Calculations on RhH(PF3)4 adsorbed on Rh(111) precovered with 7.6 H per nm² (1.57 nm² cell) with optB88-vdW//rev-vdW-DF2 (remark: the same calculation in rev-vdW-DF2 missed its lab check on clean surfaces; it binds differently on the clean surface) yield a change in adsorption energy from the clean surface (positive if weaker) of -0.23 eV.

With HSE06 on r2SCAN geometries, we obtain for Mo on Si's site at the C core of the basal 30° Shockley partial in SiC in P63mc (4H polytype, Burgers vector 1/3⟨1-100⟩, line along ⟨11-20⟩, glide plane (0001), core structure: glide set, with its core atoms paired along the line, one defect per 12.3 Å of line) (remark: the same calculation in r2SCAN missed its lab check in Si) a binding energy to the dislocation (positive if they attract, Fermi level 0.46 eV above the valence band) of 0.75 eV and a binding energy to the dislocation (positive if they attract, Fermi level 2.39 eV above the valence band) of 1.46 eV.

With r2SCAN on HSE06 geometries, we obtain for Ir on Zr's site in monoclinic ZrO2 in P21/c (charge +2, spin 3/2, about C1 symmetry, nucleus: Zr with 7 O at 2.04 to 2.25 Å, 3.23 Å from the atom with the most spin) (remark: hardly checked against measurements for such a metal; the isotropic part lacks core polarization; in a test radical the isotropic part was over 25% off the all-electron value) an axial ⁹¹Zr hyperfine coupling b (A∥ = a + 2b) of -1.07 MHz.

Calculations on N on O's site next to N on O's site in alpha-quartz GeO2 in P3121 (charge -1, spin 1/2, about C1 symmetry, nucleus: O with 2 Ge at 1.72 to 1.79 Å, 5.78 Å from the atom with the most spin) with DFT-HSE06 (remark: this charge is never the stable one) yield an isotropic ¹⁷O hyperfine coupling a of -6.65 MHz, an axial ¹⁷O hyperfine coupling b (A∥ = a + 2b) of -0.87 MHz, a quadrupole coupling eQVzz/h of ¹⁷O of -8.02 MHz, a field-gradient asymmetry η of 0.46, a net spin on the atom (in its Voronoi cell) of 0.005 electrons and a net s spin on the atom (in its PAW sphere) of 0.001 electrons.